DFT results

| formula | symmetry | case | functional | ionization potential [eV] |
|---|---|---|---|---|
| tetragonal Cs1 Hg1 Na1 Te2 | I-4m2 | (100) face, d_slab = 4.8 Å | HISS+SOC | 4.54 |